HfSiO₄ in the amorphous state, reaction Si-O + HBr → Si-Br + H-O of one molecule with one Si-O bond, at one 1.6 Å bond picked for a low transition state and for a low product, with the attacked Si bonded to 4 O, and the leaving O to 2 Si at an angle of 130° to the bond / transition-state theory on r²SCAN+rVV10 (remark: not checked against measurements; a learned potential made the glass; other bonds change too; the search is unsure in glasses with a metal; the highest of 2 saddles; the attacked bond doesn't fully break; a higher saddle may lie on the way; no tunnelling or back reaction) / log10 of the reaction rate per bond in s⁻¹ at 400 °C, in equilibrium with the gas at 1 bar 1.3 / log10 of the reaction rate per bond in s⁻¹ at 900 °C, in equilibrium with the gas at 1 bar 3.2